Computed values

Calculations on HfCl4 adsorbed on a full inhibitor layer of butyltrihydroxysilane (bound by Si(nBu)(OH)3 → SiC4H11O3* + ½ H2; 5.4 per nm²) on pristine W(110) (1.48 nm² supercell) with r2SCAN+rVV10 yield a shortest distance from the molecule's Hf to an inhibitor's H of 2.74 Å, a height of the precursor's Hf relative to the undisturbed layer's topmost non-H atom of 2.1 Å and a net QTAIM (Bader) charge of the adsorbed species of -0.07 e.